[r2SCAN] Al3SrBa2Si3H3 (R3, #146) (remark: doubtful: it includes the strain energy of another functional's geometry): energy of mixing from SrAlSiH and BaAlSiH in the P3m1 structure = 3.074 meV/atom